First-principles data

Formula  Case  Method  Remark  Initial-state Zn 1s binding energy relative to the average for zinc in the defect-free film [eV]  Initial-state ΔBE(Zn 1s) vs. the same atom without the defect [eV]
amorphous In-Ga-Zn-O (In:Ga:Zn = 2:1:2)  Zn atom (bonded to 4 O; 3.54 Å from the defect) at interstitial H (charge -1; as a hydroxyl; nearest metals Zn at 2.4 Å, Zn at 2.5 Å, In at 2.7 Å, In at 2.9 Å and In at 3.0 Å)  r²SCAN  not checked against measurements; a learned potential made the glass; it may ionize in a larger cell; metals trap two of the electrons, and in HSE06 such forms are almost never as stable as charge +1; includes a lasting rearrangement of the glass; without the cell's charged background, about 0.2 eV higher per unit of positive charge; with the core hole its sign may differ  0.71  0.09
amorphous In-Ga-Zn oxide (In:Ga:Zn = 3:1:2)  Zn atom (neighbours O at 1.95, 1.95 and 2.03 Å; H at 1.66 Å; nearest metal Ga at 2.90 Å; 1.66 Å from the defect) at an O vacancy holding two H (charge 0; as two H on metals; the missing O was bonded to 1 In and 2 Zn; nearest metals Zn at 2.0 Å, In at 2.0 Å, Zn at 2.3 Å, In at 3.2 Å and Ga at 3.5 Å)  r²SCAN  not checked against measurements; a learned potential made the glass; with the core hole its sign may differ  0.81  0.80
amorphous In-Ga-Zn-O (In:Ga:Zn = 1:3:6)  Zn atom (bonded to 3 O and 1 H; to 4 O without the defect; 1.72 Å from the defect) at interstitial H (charge -1; as H on metal; nearest metals Zn at 1.6 Å, Zn at 1.7 Å, Zn at 2.8 Å, Zn at 2.8 Å and Ga at 2.9 Å)  r²SCAN  not checked against measurements; a learned potential made the glass; usually not the lowest form at this charge; includes a lasting rearrangement of the glass; without the cell's charged background, about 0.2 eV higher per unit of positive charge; with the core hole its sign may differ  0.50  0.13
amorphous In-Ga-Zn-O (In:Ga:Zn = 2:1:3)  Zn atom (bonded to 4 O; 3.72 Å from the defect) at an O vacancy holding two H (charge +2; as one H on metal and a hydroxyl; the missing O was bonded to 2 In and 2 Zn; nearest metals In at 2.1 Å, In at 2.2 Å, Zn at 2.6 Å, Zn at 3.1 Å and Zn at 3.2 Å)  r²SCAN  not checked against measurements; a learned potential made the glass; without the cell's charged background, about 0.2 eV higher per unit of positive charge; with the core hole its sign may differ  0.23  0.31